DFT results

monoclinic GaAl₇N₈ (Cm), interstitial Ar atom, an ordered alloy
functional: HSE06
remark: this charge state isn't settled
nearest-neighbor Ar-Al distance (charge state +4): 2.40 Å
nearest-neighbor Ar-Al distance (charge state +2): 2.26 Å
nearest-neighbor Ar-N distance (charge state +1): 2.06 Å
nearest-neighbor Ar-Al distance (charge state 0): 2.07 Å
nearest-neighbor Ar-Al distance (charge state -2): 2.09 Å